DFT results

Calculations on SrIrNiZn (space group R3m, No. 160) with HISS+SOC yield a calculated band gap of 0.00 eV.
Calculations on Co2NiAl (space group P4/mmm, No. 123) with DFT (PBEsol) yield a net magnetic moment of 0.69 μB/atom.
With HSE06 hybrid DFT, we obtain for NbNi2 (space group Immm) (remark: doubtful: it includes the strain energy of another functional's geometry) a formation energy of -0.18 eV/atom.
With r2SCAN meta-GGA, we obtain for Ca2ZrSnN4 (space group P2/m, No. 10) (6 GPa) a volume of 12.8 Å³/atom.
With r2SCAN meta-GGA, we obtain for TiMo2SiC4 (space group P3m1, No. 156) (remark: without LO-TO splitting) a highest zone-center phonon frequency of 771 cm-1.
Calculations on VNb (space group P4/nmm, No. 129) with r2SCAN meta-GGA yield a resistivity times mean free path, ρλ (in the basal plane) of 4.410 10⁻¹⁶ Ω m² and a resistivity times mean free path, ρλ (along c) of 4.894 10⁻¹⁶ Ω m².
Calculations on VTa2NbC4 (space group P4/mmm, No. 123) with DFT (PBEsol) yield a bulk modulus of 328 GPa.
Calculations on linzhiite (iron disilicide) with PBEsol+DMFT yield a largest lasting moment of a d shell in the paramagnet of 0.171 μB, a largest instantaneous moment of a d shell of 1.571 μB and a mass enhancement of the quasiparticles of 1.338.
Calculations on CsAuC2 (space group P42/mmc, No. 131) with r2SCAN meta-GGA yield a mean electron effective mass of 0.36 m_e.
With r2SCAN meta-GGA, we obtain for ordered MgS0.2Te0.8 (space group I-4, No. 82) a mean electron effective mass of 0.21 m_e.
Calculations on Mg3HfTi2N6 (space group C2/m, No. 12) with LAK (remark: doubtful) yield a mean electron effective mass of 0.47 m_e.
Calculations on YPdP (space group F-43m, No. 216) with DFT (PBEsol) yield a hole mass (harmonic mean over directions) of 0.157 m_e, a shear modulus (Hill average) of 35.69 GPa, a Young's modulus (Hill average) of 96.95 GPa, an elastic constant C11 of 154.0 GPa and an elastic constant C12 of 93.93 GPa.